We ran CCSD(T)//ωB97X-D3(BJ) on dissociative electron capture by gaseous AlH₂(AsH₃) to give AlH(AsH₃) + H⁻ (remark: not checked against measurements) and found that its thermochemical threshold energy at 0 K is 1.59 eV.

When InGaZnO4 (R3m) with Sn on 25% of the Ga sites (3.1×10²¹ cm⁻³) (crystal with Ga and Zn in separate layers, periodic array of neutral dopants, at the undoped r2SCAN lattice, no spin-orbit coupling) is calculated with r²SCAN (remark: the same calculation in HSE06 missed its lab check), the rise of the absorption edge (undoped host with as many electrons in rigid bands) is 1.984 eV, the optical effective mass (undoped host with as many electrons in rigid bands) is 0.659 m_e and the unscreened plasma energy (undoped host with as many electrons in rigid bands) is 2.53 eV.

We ran PBEsol on HSE06 geometries on a v_N-Si_N pair in beta-silicon nitride (S = 1/2 center of charge -1 and roughly C1 symmetry, on one N site coordinated by 3 Si at 1.74 Å on average and another by 3 Si at 1.74 Å on average) (remark: this charge is never the stable one) and found that its net spin on all the N atoms is 0.27 electrons and its net spin on all the Si atoms is 0.73 electrons.

We ran RPBE//r2SCAN+rVV10 on the reaction H* + H* → H2(g) (recombinative desorption) at neighbouring atoms of two dimers in one row (Ge-H and Ge-H) on Ge(001)-2×1:H with one Sb substituent at the partner site of the first atom's dimer (Sb not H-terminated, 2.56 nm² slab cell) (remark: r2SCAN+rVV10 missed its lab check on barriers) and found that its activation barrier is 1.41 eV and its reverse barrier (from the adsorbed products) is 0.36 eV.

We ran PBE0-D3(BJ) on the gas-phase reaction MoCl4(PMe3)2 + SiH4 → MoHCl3(PMe3)2 + SiH3Cl (remark: not checked against measurements) and found that its reaction enthalpy at 298 K is 9.0 kJ/mol and its reaction entropy at 298 K and 1 bar is 9 J/(mol K).

We ran scalar-relativistic PBE0 on an isolated pair of neutral He and S atoms (lowest electronic state found, classical scattering by the repulsive part of the potential, by centre-of-mass energy) (remark: not checked against measurements) and found that its momentum-transfer cross section (at 100 eV) is 1.08 Å², its momentum-transfer cross section (at 300 eV) is 0.518 Å², its momentum-transfer cross section (at 1000 eV) is 0.166 Å² and its momentum-transfer cross section (at 3000 eV) is 0.0478 Å².

When Fe on Zn's site in wurtzite ZnO (P63mc) (charge +1, spin 5/2, about C3v symmetry) is calculated with HSE06, the net spin on all the Fe atoms is 4.21 electrons, the net spin on all the O atoms is 0.73 electrons and the net spin on all the Zn atoms is 0.06 electrons.

We ran ωB97M-V//ωB97X-D3(BJ) on the gas-phase dissociation InMe2Ph⁻ → InMePh + CH3⁻ (remark: not checked against measurements) and found that its dissociation energy at 0 K is 3.18 eV.

When a Zn atom (bonded to 5 O; 3.85 Å from the defect) at an O vacancy holding one H (charge +1; as H on metal; the missing O was bonded to 2 In and 1 Zn; nearest metals Zn at 1.9 Å, In at 2.1 Å, In at 2.3 Å, Ga at 3.2 Å and Ga at 3.3 Å) in amorphous phase of InGaZnO₄ (270 K/ps quench) is calculated with r²SCAN (remark: not checked against measurements; a learned potential made the glass; without the cell's charged background, about 0.2 eV higher per unit of positive charge; with the core hole its sign may differ), the initial-state Zn 1s binding-energy shift (relative to its element's mean in the defect-free film) is -0.14 eV and the initial-state Zn 1s binding-energy shift (relative to the same atom without the defect) is 0.04 eV.

We ran rev-vdW-DF2//r2SCAN+rVV10 on the reaction [C5H7O2]* + Ru(tmm)(CO)3 → [C5H7O2]Ru(tmm)(CO)2* + CO (Ru(tmm)(CO)3 = tricarbonyl(trimethylenemethane)ruthenium) at a full inhibitor layer of acetylacetone (enol) (bound by Hacac → C5H7O2* + H*; 2.6 per nm²) on clean C54-TiSi₂(001) surface (1.57 nm² of surface per supercell) (remark: not checked against measurements; a higher saddle may lie on the way; from a constrained structure, not a true saddle; the slab has a lower form) and found that its transition-state energy (relative to the separated reactants) is 2.33 eV and its activation barrier (from the adsorbed state) is 2.74 eV.

We ran r2SCAN+rVV10 on AlCl₃/InP(110), clean surface (molecularly adsorbed at 0.68 per nm²) (remark: this method missed its lab check; counts from the monomer, though the vapour can be largely dimers) and found that its adsorption energy (negative if bound) is -2.39 eV.

When a Zn atom (bonded to 4 O; 3.52 Å from the defect) at an O vacancy holding one H (charge -1; as H on metal; the missing O was bonded to 2 In and 2 Ga; nearest metals In at 1.5 Å, Zn at 1.7 Å, In at 2.3 Å, Ga at 2.8 Å and Ga at 3.7 Å) in amorphous In-Ga-Zn oxide (In:Ga:Zn = 4:2:3) is calculated with LAK on r2SCAN geometries (remark: such values missed their lab check; a learned potential made the glass; metals trap two of the electrons, and in HSE06 such forms are almost never as stable as charge +1), the quadrupole coupling C_Q of ⁶⁷Zn is -22.1 MHz.